First-principles data

According to r2SCAN meta-GGA, interstitial Si in rutile GeO2 (P42/mnm) (in the lowest form on its migration path) (remark: not checked against measurements) has a relaxation volume ΔV_rel of the +4 charge state, Fermi energy at the valence band edge of 20.8 Å3 and a V_rel (q = +4, E_F = CBM) of 53.7 Å3.

According to GGA-PBEsol, Si on Zn's site next to a vacancy of Zn in wurtzite ZnO (P63mc) (in the lowest form on its migration path) (remark: a rival form or path lies close; not checked against measurements) has a relaxation volume in charge state 0 of -3.3 Å3.

At the DD-r²SCAN level, the N_O-V_O associate in α-aluminum(III) oxide (in its lowest form at each charge) (remark: not checked against measurements) shows a relaxation volume ΔV_rel of the +1 charge state, Fermi energy at the valence band edge of 4.7 Å3, a V_rel (q = +1, E_F = CBM) of 12.8 Å3, a slope of defect formation energy vs. (001) biaxial tensile strain, charge state +1, Fermi level at VBM of -28 meV/%, a dE_f/dε for uniaxial stress ∥ [100] (ε > 0 in tension, q = +1, E_F = E_VBM, min. over orientations) of -50 meV/% and a strain coefficient of the formation energy (tension positive) for uniaxial loading along [100] with free lateral relaxation, most positive over orientations, charge +1, Fermi level at E_V of 16 meV/%.

According to RPBE, the Ge_Co-V_Co associate in alpha-cobalt metal (in the lowest form on its migration path) (remark: a rival form or path lies close; this method missed its lab check) has an Ω_rel of -0.4 Å3.

At the r2SCAN meta-GGA level, the Ti_Rh defect in rhodium monosilicide (Pnma, no. 62) shows an Ω_rel (supercell size: 192 sites) of 4.2 Å3, a shortest defect–Si distance of 2.52 angstrom, a displacement of the Ti defect atom from its site center of 0.10 angstrom and a QTAIM charge of the Ti defect atom of 1.41 e.

At the r2SCAN meta-GGA level, the Re_Ga defect in gallium mononitride (in its lowest form at each charge) (remark: not checked against measurements) shows a relaxation volume ΔV_rel of the +2 charge state, Fermi energy at the valence band edge of 6.1 Å3, a V_rel (q = +2, E_F = CBM) of 17.5 Å3, a slope of defect formation energy vs. (001) biaxial tensile strain, charge state +2, Fermi level at VBM of -194 meV/% and a ∂E_form/∂ε for [100] uniaxial loading with free lateral relaxation, tensile strain positive, charge +2, Fermi energy at the VBM of -66 meV/%.

According to HSE06 hybrid DFT, Li on C's site in C (Fd-3m) (in its lowest form at each charge) has a relaxation volume ΔV_rel of the -1 charge state, Fermi energy at the valence band edge of 5.5 Å3, a V_rel (q = -1, E_F = CBM) of 4.6 Å3, a lower bound over defect orientations of the formation energy change per unit tensile biaxial strain in the (001) plane, charge -1, Fermi level at VBM of -323 meV/%, a max. slope of formation energy vs. (001) biaxial tensile strain across orientational variants of the defect, q = -1, E_F = VBM of -262 meV/%, a dE_f/dε for uniaxial stress ∥ [110] (ε > 0 in tension, q = -1, E_F = E_VBM, min. over orientations) of -227 meV/% and a strain coefficient of the formation energy (tension positive) for uniaxial loading along [110] with free lateral relaxation, most positive over orientations, charge -1, Fermi level at E_V of -93 meV/%.

At the GGA-PBEsol level, the Sn_Si defect in C54 titanium disilicide (remark: not checked against measurements) shows an Ω_rel of 10.0 Å3, a slope of the defect formation energy versus biaxial strain in the (001) plane (tensile positive) of -157 meV/% and a formation energy change per unit tensile strain under [100] uniaxial stress of -74 meV/%.